Calculated properties

Fe<sub>3</sub>Si<sub>4</sub>O<sub>12</sub> (P-1)
functional: harmonic phonons (r2SCAN+U+rVV10, with PBEsol+U's Born charges)
lowest optical phonon frequency at Γ from r2SCAN+U (negative if imaginary): 93 1/cm
highest Γ-point phonon frequency without LO-TO splitting (r2SCAN+U): 1127 1/cm
lowest vibrational frequency among modes that double the unit cell (r2SCAN with Hubbard U, negative for an unstable mode): 15 1/cm
largest imaginary phonon frequency (r2SCAN+U, reported as negative, 0 if none): 0 1/cm
phonon ω<sub>max</sub> (r2SCAN+U): 1185 1/cm
average phonon frequency (r2SCAN+U): 488 1/cm

LuScV2Ge2 (I4mm)
functional: r2SCAN meta-GGA
cell volume per atom: 19 Å³/atom